First-principles data

Calculations on C replacing O next to Sn replacing Si in low quartz (silicon dioxide) (charge -1, spin 1/2, about C1 symmetry, nucleus: O with 2 Si at 1.59 to 1.62 Å, 2.76 Å from the atom with the most spin) with hybrid DFT (HSE06) yield a spin-up minus spin-down p occupation in the atom's PAW sphere of 0.004 electrons.